ordered Ta$_{0.5}$Nb$_{0.5}$W$_2$Mo (P$\bar{4}$m2)
functional: HSE
N(E) within ~0.4 eV of E$_F$: 0.358 states/eV per atom

Ga$_3$In$_4$SeTe$_6$ (P$\bar{1}$), neutral Se antisite on the In site (SeIn) (next to 1 Se and 5 Te), 28-atom supercell
functional: LDA
N(E) within ~0.4 eV of E$_F$: 0.411 states/eV per atom